Calculated properties

Crystal  Case  Method  Remark  Result
a-HfO₂ slab with 6.7 surface OH per nm²  reaction [C4H4N]* + Hf(NMe2)4 → NMe2* + [C4H4N]Hf(NMe2)3 (Hf(NMe2)4 = tetrakis(dimethylamido)hafnium) at a full inhibitor layer of pyrrole (bound by pyrrole + OH* → C4H4N* + H2O; 3.3 per nm²), less one molecule per cell,, surface cell area 1.19 nm², p = 10 Pa  transition-state theory on r2SCAN+rVV10  not checked against measurements; from a constrained structure, not a true saddle; one patch of a glass that a learned potential made; the products lie above the transition state; with estimated vibrations  log10 of the net rate per site in s⁻¹ at 150 °C, for this reaction in the absence of competing ones -1.4; log10 of the net rate per site in s⁻¹ at 250 °C, for this reaction in the absence of competing ones -2.3; log10 of the net rate per site in s⁻¹ at 350 °C, for this reaction in the absence of competing ones -2.9
hydroxylated monoclinic ZrO2(-111), with 4.5 bridging OH per nm²  reaction O-H* + Ru(EtCp)(dmpd) → O-Ru(EtCp)* + Hdmpd (Ru(EtCp)(dmpd) = (2,4-dimethylpentadienyl)(ethylcyclopentadienyl)ruthenium), 1.33 nm² cell, gas at 10 Pa  transition-state theory on optB88-vdW//r2SCAN+rVV10  r2SCAN+rVV10 missed its lab check on sticking probabilities  log10 of the net rate per site in s⁻¹ at 150 °C, for this reaction in the absence of competing ones -3.7; log10 of the net rate per site in s⁻¹ at 250 °C, for this reaction in the absence of competing ones -3.0; log10 of the net rate per site in s⁻¹ at 350 °C, for this reaction in the absence of competing ones -2.5; log10 of the net rate per site in s⁻¹ at 450 °C, for this reaction in the absence of competing ones -2.1